At the r²SCAN level, Sr$_{3}$SeTe$_{2}$ (P$\bar{6}$m2, No. 187) shows a density of 4.633 g/cm³, a mean distance to the nearest neighbour of 3.276 Å, a lattice constant a of 4.557 Å, a lattice constant c of 11.90 Å and a mean distance from the Sr site to its first shell of neighbours of 3.340 Å.

At the r²SCAN level, HfZr$_{3}$N$_{4}$ (P$\bar{3}$m1, No. 164) (P$\bar{3}$m1 ordering, 12% unlike pairs) shows a density of 8.844 g/cm³, a mean distance to the nearest neighbour of 2.281 Å, a lattice constant a of 3.173 Å and a lattice constant c of 21.89 Å.

According to PBEsol, Sc$_{2}$O$_{3}$ (scandium oxide) (R$\bar{3}$c, No. 167) has a density of 3.957 g/cm³, a mean distance to the nearest neighbour of 2.060 Å, a lattice constant a of 5.322 Å, a lattice constant c of 14.15 Å and a mean distance from the Sc site to its 6 nearest neighbours of 2.123 Å. When Sc2O3 (cubic, Ia-3) is measured, the density is 3860 kg/m³.

At the PBEsol level, Li5PO (F-43m) shows a density of 1.352 g/cm³, a mean distance to the nearest neighbour of 2.049 Å, a lattice constant a of 7.376 Å and a mean distance from the P site to its 16 nearest neighbours of 3.086 Å.

At the PBEsol level, LiSb3Se8 (P21/c) (at 3 GPa) shows a density of 5.959 g/cm³, a mean distance to the nearest neighbour of 2.525 Å and a mean distance from the Se site to its 3 nearest neighbours of 2.716 Å.

According to PBEsol, Co$_{3}$Fe (Pm$\bar{3}$m, No. 221) has a density of 9.111 g/cm³, a mean distance to the nearest neighbour of 2.466 Å, a lattice constant a of 3.487 Å and a mean distance from the Co site to its 12 nearest neighbours of 2.466 Å.

According to PBEsol, Cr6CdGe (Pm-3) (-0.8% biaxial strain in the (001) plane) has a density of 8.401 g/cm³, a mean distance to the nearest neighbour of 2.220 Å, a shortest distance from Cr to its first shell of neighbours of 2.082 Å, a longest distance from Cr to its first shell of neighbours of 2.116 Å and a strain normal to the (001) plane of 0.528 %.

At the r²SCAN level, AlGaNAs (P1, No. 1) shows a density of 4.696 g/cm³, a mean distance to the nearest neighbour of 2.062 Å, a lattice constant a of 6.322 Å, a lattice constant b of 7.069 Å and a lattice constant c of 7.162 Å.